{"formula": "Al/Sc-terminated Al3Sc(111) with one Al atom 2.5 Å below the surface replaced by Si", "xc": "r2SCAN+rVV10 on rescaled rev-vdW-DF2 geometries", "remark": "the same calculation in rev-vdW-DF2 missed its lab check on pure metals", "energy to replace one aluminum atom with silicon using the elemental solids as reservoirs [eV]": 0.03, "E_segr from a like site at 4.9 Å depth to this site (negative if exothermic) [eV]": -0.14}
{"formula": "one Sn atom filling a single Si vacancy in the top atomic layer of the Si-terminated (10-12) facet of NbSi2", "xc": "RPBE on rescaled rev-vdW-DF2 geometries", "remark": "the same calculation in rev-vdW-DF2 missed its lab check on pure metals", "substitution energy referenced to solid α-Sn and solid Si [eV]": -0.02, "E_segr from a like site at 4.1 Å depth to this site (negative if exothermic) [eV]": -1.64}
{"formula": "Mo(100) with one top-layer Mo atom replaced by Cl", "case": "Cl shifts off the site during geometry optimization", "xc": "rev-vdW-DF2", "remark": "this method missed its lab check on pure metals; run without spin, though it may be magnetic; metastable, as the impurity lies lower away from the site", "substitution energy ΔE_sub (Cl source: HCl gas minus 0.5 H2, Mo sink: solid Mo) [eV]": -1.16, "E_segr from a like site at 4.6 Å depth to this site (negative if exothermic) [eV]": -5.10}
{"formula": "W in place of one N atom 0.8 Å below the N-terminated ε-TaN(10-11) surface", "case": "W shifts off the site during geometry optimization", "xc": "RPBE on rescaled rev-vdW-DF2 geometries", "remark": "the same calculation in rev-vdW-DF2 missed its lab check on pure metals", "substitution energy (W taken from solid W, N returned to gaseous NH3 minus 3/2 H2) [eV]": 2.97}
{"formula": "Al-terminated RuAl(100) with one Ru atom 1.3 Å below the surface replaced by Hf", "xc": "RPBE on rescaled rev-vdW-DF2 geometries", "remark": "the same calculation in rev-vdW-DF2 missed its lab check on pure metals", "energy to replace one ruthenium atom with hafnium using the elemental solids as reservoirs [eV]": 1.19, "E_segr from a like site at 4.3 Å depth to this site (negative if exothermic) [eV]": 1.04}
{"formula": "Si/Ti-terminated Ti5Si3(0001) with one Si atom 5.1 Å below the surface replaced by Cl", "xc": "BEEF-vdW on rescaled rev-vdW-DF2 geometries", "remark": "the same calculation in rev-vdW-DF2 missed its lab check on pure metals", "substitution energy ΔE_sub (Cl source: HCl gas minus 0.5 H2, Si sink: solid Si) [eV]": 2.44}
{"formula": "Ta in place of one Ru atom 2.3 Å below the stepped Ru(10-15) surface", "xc": "RPBE on rescaled rev-vdW-DF2 geometries", "remark": "the same calculation in rev-vdW-DF2 missed its lab check on pure metals", "energy to replace one ruthenium atom with tantalum using the elemental solids as reservoirs [eV]": -1.15, "E_segr from a like site at 3.9 Å depth to this site (negative if exothermic) [eV]": -0.27}
{"formula": "Mo in place of one Si atom in the top plane of the Si-terminated hexagonal MoSi2(10-11) surface", "xc": "BEEF-vdW on rescaled rev-vdW-DF2 geometries", "remark": "the same calculation in rev-vdW-DF2 missed its lab check on pure metals", "energy to replace one silicon atom with molybdenum using the elemental solids as reservoirs [eV]": 1.69, "E_segr from a like site at 4.5 Å depth to this site (negative if exothermic) [eV]": -0.61}
{"formula": "C_Si defect 1.6 Å beneath the Ni/Si-terminated (010) surface of NiSi", "case": "indexed with b < a < c", "xc": "r2SCAN+rVV10 on rescaled rev-vdW-DF2 geometries", "remark": "the same calculation in rev-vdW-DF2 missed its lab check on pure metals; metastable, as a structure with a displaced host atom lies lower", "reaction energy for C substitution on the Si site, consuming CH4(g) and producing 2 H2(g) and Si(s) [eV]": 3.96, "E_segr from a like site at 5.0 Å depth to this site (negative if exothermic) [eV]": -0.43}
{"formula": "Pt(111) with one Pt atom 4.6 Å below the surface replaced by Ge", "xc": "BEEF-vdW on rescaled rev-vdW-DF2 geometries", "remark": "the same calculation in rev-vdW-DF2 missed its lab check on pure metals", "energy to replace one platinum atom with germanium using the elemental solids as reservoirs [eV]": -0.84}
{"formula": "Sn in place of one Si atom in the top plane of the Ru/Si-terminated CsCl-type RuSi(110) surface", "xc": "BEEF-vdW on rescaled rev-vdW-DF2 geometries", "remark": "the same calculation in rev-vdW-DF2 missed its lab check on pure metals", "substitution energy referenced to solid α-Sn and solid Si [eV]": -0.28, "E_segr from a like site at 4.2 Å depth to this site (negative if exothermic) [eV]": -2.55}
{"formula": "Al at an Ti site in a-TiB2", "case": "averaged over the different sites", "xc": "PBEsol on r2SCAN geometries", "remark": "not checked against measurements; a learned potential made the glass", "substitutional energy with respect to bulk aluminum and bulk titanium [eV]": 1.96}
{"formula": "Si-terminated IrSi(011) surface with one Si atom at 4.5 Å depth replaced by Cl", "case": "indexed with b < a < c", "xc": "RPBE on rescaled rev-vdW-DF2 geometries", "remark": "the same calculation in rev-vdW-DF2 missed its lab check on pure metals; a whole plane shifted sideways, so it may depend on the slab's size", "substitution energy ΔE_sub (Cl source: HCl gas minus 0.5 H2, Si sink: solid Si) [eV]": 4.71}
{"formula": "Hf_Ir defect 2.3 Å beneath the Al/Ir-terminated (110) surface of IrAl", "xc": "RPBE on rescaled rev-vdW-DF2 geometries", "remark": "the same calculation in rev-vdW-DF2 missed its lab check on pure metals", "energy to replace one iridium atom with hafnium using the elemental solids as reservoirs [eV]": 0.65, "E_segr from a like site at 4.4 Å depth to this site (negative if exothermic) [eV]": -1.30}
{"formula": "Al-terminated γ-TiAl(110) with one Al atom replaced by Ti at a depth of 5.5 Å", "case": "Miller indices in the 4-atom cell setting", "xc": "rev-vdW-DF2", "remark": "this method missed its lab check on pure metals", "energy to replace one aluminum atom with titanium using the elemental solids as reservoirs [eV]": 0.92}
{"formula": "Cu(100) with one Cu atom 3.6 Å below the surface replaced by Sb", "xc": "RPBE on rescaled rev-vdW-DF2 geometries", "remark": "the same calculation in rev-vdW-DF2 missed its lab check on pure metals", "E_subst for Sb replacing Cu, with μ(Sb) = E(SbH3, gas) − (3/2)E(H2, gas) and μ(Cu) = E(solid Cu) per atom [eV]": -0.48, "E_segr from a like site at 5.4 Å depth to this site (negative if exothermic) [eV]": 0.03}